Crystal & Symmetry & Functional & Result \\
\hline
SrSnP & P4/nmm, #129 & r²SCAN & formation energy -0.87 eV per atom \\
ordered GeSe0.5Te0.5 & R-3m, #166 & PET-OMat-S (machine-learned potential) & volume 24.9 Å³ per atom \\